DFT results

C7H16N2O (P21212) was studied in r2SCAN+rVV10, where its conduction-band effective mass equals 1.30 mₑ. Au₂AgSb (Pmc2₁, no. 26) was studied in DFT (r2SCAN), where its ε2 at 0.5 eV excluding the intraband (Drude) term equals 107, its ε2 at 0.75 eV excluding the intraband (Drude) term equals 75, its ε2 at 1 eV excluding the intraband (Drude) term equals 46, its ε2 at 1.25 eV excluding the intraband (Drude) term equals 36, its ε2 at 1.5 eV excluding the intraband (Drude) term equals 28 and its ε2 at 2 eV excluding the intraband (Drude) term equals 17.